DFT results

PBEsol+D3(BJ) predicts that InSbS3 in Cmc2_1, no. 36 (uniaxial strain ε = +2.4% along [010]) has an energy relative to the unstrained cell of 2.309 meV/atom and a uniaxial stress, positive in tension of 1.335 GPa.
HSE06+D3(BJ) gives ordered MoSe0.5Te1.5 in Pm, no. 6 (uniaxial strain ε = -1.5% along [100]) a calculated band gap of 0.00 eV.
r2SCAN+rVV10+SOC predicts that Nb3MoW in Cmcm, no. 63 has a volume of 16.9 Å³/atom.
PBEsol gives MgZr2Rh in P4mm, no. 99 (uniaxial strain ε = +1% along [110]) (remark: without LO-TO splitting) a highest zone-center phonon of 284 cm-1.
PBEsol predicts that La3Sn in Pm-3m, no. 221 has a resistivity at 300 K of 79.1 μΩ cm.
LDA predicts that Mg4NiZn3 in P4/mmm, no. 123 has a density of states within about 0.2 eV of the Fermi level of 0.351 states/eV per atom.
PBEsol predicts that CaCu2C2 in Fddd, no. 70 has a lowest optical phonon at the zone centre (negative if imaginary) of 37.73 cm⁻¹.
r2SCAN predicts that xenotime-type lutetium orthoarsenate (P = 6 GPa) has a lowest optical phonon at the zone centre (negative if imaginary) of 50.74 cm⁻¹, a mean electronic relative permittivity of 3.454, a long-wavelength refractive index (mean over directions) of 1.859 and a birefringence (extraordinary less ordinary index) of 0.109.
HSE06 gives Zr2Co in I4/mcm, no. 140 a density of states within about 0.4 eV of the Fermi level of 0.712 states/eV per atom.
r2SCAN predicts that Hf2ZnN in P6_3/mmc, no. 194 (P = 6 GPa) has a calculated band gap of 0.00 eV.
PBEsol gives trizirconium tetranitride in R-3m, no. 166 (ε_biax = -0.8% in the (0001) plane) a lowest optical phonon at the zone centre (negative if imaginary) of 91.67 cm⁻¹, a mean lattice thermal conductivity at 300 K of 10.42 W/(m K), a lattice thermal conductivity across the c axis at 300 K of 11.36 W/(m K), a lattice thermal conductivity along the c axis at 300 K of 8.555 W/(m K) and a mean lattice thermal conductivity at 300 K with a single isotope of each element of 10.59 W/(m K).
HSE12s predicts that palladium monogermanide in P2_13, no. 198 (P = 15 GPa) has a lowest optical phonon at the zone centre (negative if imaginary) of 66.21 cm⁻¹.